{"compound": "PbAt2", "system": "two-dimensional structure, double layer, interlayer rotation 180°, At–At eclipsed across the interface", "method": "r2SCAN+rVV10+SOC", "electron affinity [eV]": 4.2}
{"compound": "Ag2BrI", "system": "sheet, two layers, turned 180°, I over Ag", "method": "HSE06@PBE", "remark": "doubtful", "electron affinity [eV]": 4.5}
{"compound": "NbS2H", "system": "two-dimensional structure, two monolayers in the same orientation, sulfur above sulfur", "method": "TASK", "electron affinity [eV]": 4.1}
{"compound": "GeP", "system": "sheet, two layers, turned 180°, P over Ge", "method": "HISS", "electron affinity [eV]": 4.3}
{"compound": "SiP", "system": "sheet, two layers, parallel, P over Si", "method": "DFT (LDA)", "electron affinity [eV]": 4.8}
{"compound": "Po2Bi2S", "system": "two-dimensional structure, 2L, parallel, top-layer Po over bottom-layer Bi", "method": "HSE06+D3", "electron affinity [eV]": 4.3}
{"compound": "lutetium oxide bromide", "system": "two-dimensional structure, 2L, parallel, top-layer Br over bottom-layer Lu", "method": "vdW-DF-C09", "electron affinity [eV]": 3.4}
{"compound": "HfSSe", "system": "sheet, two layers, parallel, Se over Hf", "method": "rev-vdW-DF2", "remark": "doubtful", "electron affinity [eV]": 5.2}